Cu on Zn's site in MgZnSe2 (P-4m2) (an ordered alloy) was studied in HSE06, where its r_min(Cu–Se), charge state q = +1 equals 2.40 Å, its Cu dopant offset from the lattice site at q = +1 equals 0.03 Å, its r_min(Cu–Se), charge state q = 0 equals 2.43 Å, its Cu dopant offset from the lattice site at q = 0 equals 0.03 Å, its r_min(Cu–Se), charge state q = -1 equals 2.45 Å and its Cu dopant offset from the lattice site at q = -1 equals 0.01 Å.